GGA-PBEsol predicts that Al₂W [I4/mmm, no. 139] has a net magnetic moment μ of 0.00 Bohr magnetons per atom.

HSE06 gives AgNaGeF₆ [Pnn2, no. 34] a net magnetic moment μ of 0.00 Bohr magnetons per atom.

rev-vdW-DF2 gives Hf2Te [P4/nmm] a net magnetic moment μ of 0.00 Bohr magnetons per atom.

r²SCAN predicts that Mn₄GeAs₃ [Pm3̄m, no. 221] has a net magnetic moment μ of 1.89 Bohr magnetons per atom.

r²SCAN predicts that ordered In₀.₅Al₀.₅P [Pmn2₁, no. 31] has a net magnetic moment μ of 0.00 Bohr magnetons per atom.

r²SCAN+D4 gives 2H-lanthanum dibromide [P6₃/mmc, no. 194] a net magnetic moment μ of 0.00 Bohr magnetons per atom.

r²SCAN predicts that MnP-type iron arsenide [Pnma, no. 62] has a net magnetic moment μ of 0.00 Bohr magnetons per atom.

r²SCAN+rVV10 predicts that SnSc₂S₄ [C2/m, no. 12] has a net magnetic moment μ of 0.00 Bohr magnetons per atom.

r²SCAN gives Zr₁₉Te₃₆ [P3̄m1, no. 164] a net magnetic moment μ of 0.00 Bohr magnetons per atom.

r²SCAN predicts that Y₅Si₃C [P6₃/mcm, no. 193] has a net magnetic moment μ of 0.00 Bohr magnetons per atom.

r²SCANh gives Ca₁₅Ge₈SiO₃₂ [P1, no. 1] a net magnetic moment μ of 0.00 Bohr magnetons per atom.

r²SCAN predicts that Nb₆Na₂C₃O₆ [P6₃/mcm, no. 193] has a net magnetic moment μ of 0.00 Bohr magnetons per atom.

r²SCAN gives Ti₂Ba₂Si₂O [I4/mmm, no. 139] a net magnetic moment μ of 0.07 Bohr magnetons per atom.

r²SCAN gives Y7V8O24 [P1] a net magnetic moment μ of 0.00 Bohr magnetons per atom.

r²SCAN+rVV10 gives HfBa₂S₄ [I4/mmm, no. 139] a net magnetic moment μ of 0.00 Bohr magnetons per atom.

r²SCAN gives Sn₃Ti₄CaO₁₂ [R3̄, no. 148] a net magnetic moment μ of 0.00 Bohr magnetons per atom.

r²SCAN predicts that Ga₇TcSi₇O₂₈P [P1, no. 1] (remark: the magnetic order is undecided) has a net magnetic moment μ of 0.11 Bohr magnetons per atom.

r²SCAN predicts that CsRbTa4O10F2 [I-4m2] has a net magnetic moment μ of 0.00 Bohr magnetons per atom.

r²SCAN+U predicts that MoZr₂O₆ [P1̄, no. 2] (remark: the magnetic order is undecided) has a net magnetic moment μ of 0.22 Bohr magnetons per atom.

r²SCAN predicts that AlW₂ScB₄ [P6₃/mmc, no. 194] has a net magnetic moment μ of 0.00 Bohr magnetons per atom.

r²SCAN+rVV10 gives MnGeO₄ [Pbcn, no. 60] a net magnetic moment μ of 0.00 Bohr magnetons per atom.

r²SCAN predicts that Ni₂Co₂Mn₂ScSb₃ [I4̄m2, no. 119] (remark: the magnetic order is undecided) has a net magnetic moment μ of 1.02 Bohr magnetons per atom.

HSE06+D3 gives ordered ScGa₀.₅Al₀.₅O₃ [R3m, no. 160] a net magnetic moment μ of 0.00 Bohr magnetons per atom.

r²SCAN predicts that Al₃Ho [P6₃/mmc, no. 194] (remark: 4f moments left out) has a net magnetic moment μ of 0.00 Bohr magnetons per atom.